r²SCAN run on Mg3Rh4Sn (space group P4/mmm) finished: average net Bader charge per Mg atom = 1.60 e, average net Bader charge per Rh atom = -1.33 e, average net Bader charge per Sn atom = 0.55 e
r²SCAN run on CaAu2 (space group Imma) finished: single-crystal elastic constant C11 = 119 GPa, single-crystal elastic constant C12 = 44.5 GPa, single-crystal elastic constant C13 = 109 GPa, single-crystal elastic constant C22 = 89.7 GPa, single-crystal elastic constant C23 = 43.8 GPa, single-crystal elastic constant C33 = 123 GPa
r²SCAN run on intermetallic Ti₃MoPd₂ (space group Cmmm) finished: NN Ti–Mo separation = 2.68 Å, NN Ti–Pd separation = 2.71 Å
r²SCAN run on yttrium tungsten manganese silicide (YWMnSi₂) (space group I4̄m2) finished: average net Bader charge per Y atom = 1.70 e, average net Bader charge per W atom = -0.07 e, average net Bader charge per Mn atom = 0.31 e, average net Bader charge per Si atom = -0.97 e
r²SCAN run on holmium ruthenium phosphide (HoRu₂P₂) (space group I4/mmm) finished: L* = 73, CIELAB red-green coordinate a* = 1, b* coordinate in CIELAB colour space = 5, colour coordinate C* (CIELAB) = 5
r²SCAN run on Ni₃B (trinickel boride) (space group I4̄) finished: NN Ni–B separation = 2.04 Å
r²SCAN+rVV10 shifted to the HSE06 gap run on C14H13BrN2OS (space group P-1) finished: direct optical absorption onset E_onset at 1 μm⁻¹ = 3.51 eV, calculated offset of the absorption onset above the band gap = 0.03 eV, direct optical absorption onset E_onset at 10 μm⁻¹ = 3.60 eV, optical absorption coefficient for vertical transitions at a wavelength of 589 nm = 0.00 per μm, ideal solar cell efficiency for a 0.5 μm thick absorber with direct absorption only = 1.2 %
HSE06 run on C₁₇H₉ClO₃ (space group P1̄) finished: calculated VBM–CBM gap = 3.3 eV